cyclo[C(CH2)CHCHCHCHCH]* + O* → cyclo[C(CH)CHCHCHCHCH]* + OH* on Mo(110) / RPBE//rev-vdW-DF2 / energy barrier measured from the isolated adsorbed reactants: 1.58 eV
reaction Ru(cymene)* + O* → Ru* + cyclo[C(CH(CH3)2)CHCHC(CH3)(O)CHCH]* on Ru(10-15), cymene: p-cymene / rev-vdW-DF2 (remark: this method missed its lab check; only an estimate, as no saddle converged) / energy barrier measured from the isolated adsorbed reactants: 2.99 eV